Within r²SCAN, ReO(PO₄) in No. 85 (no spin) is found to have a formation energy per atom of -1.91 eV/atom.
SrIr₂Ge₂ (strontium iridium germanide) in No. 139 was studied in r²SCAN, where its formation energy per atom equals -0.72 eV/atom.